Computed values

- Co2Ni5Pt2 (space group C2/m): r2SCAN+SOC magnetic anisotropy constant 0.20 MJ/m³, magnetic anisotropy energy 0.019 meV per magnetic atom, magnetic anisotropy field 0.54 T, magnetic hardness parameter 0.54, bound on the energy product 171 kJ/m³
- Fe₂ScGe₂ (space group I4/mmm, #139): r2SCAN+SOC magnetic anisotropy constant -0.44 MJ/m³, magnetic anisotropy energy -0.11 meV per magnetic atom
- Pd₂NiCo (space group P4/mmm, #123): r2SCAN+SOC magnetic anisotropy constant 2.74 MJ/m³, magnetic anisotropy energy 0.44 meV per magnetic atom, magnetic anisotropy field 8.5 T, magnetic hardness parameter 2.30, bound on the energy product 129 kJ/m³
- EuCs₂Br₄ (space group I4/mmm, #139): r2SCAN+SOC magnetic anisotropy constant 0.13 MJ/m³, magnetic anisotropy energy 0.24 meV per magnetic atom